Simulation summary

[r²SCAN+SOC] orthorhombic HgBe3S2Se2 (space group Pmm2) (remark: doubtful): hole mass (harmonic mean over directions) = 0.681 m_e
[DFT-r2SCAN] orthorhombic CsLuTi2O6 (space group Amm2): computed smallest direct gap = 3.487 eV
[AM05] monoclinic zirconium dioxide: electron effective mass = 1.41 electron masses
[DFT-PBEsol] orthorhombic Cd3SeTe2 (space group Imm2) (remark: without LO-TO splitting): highest zone-center phonon = 181 cm⁻¹